Computed values

Pb on Te's site in free-standing monolayer 2H-MoTe2 / r2SCAN+rVV10 / most stable charge with Fermi level in mid gap 0.00 e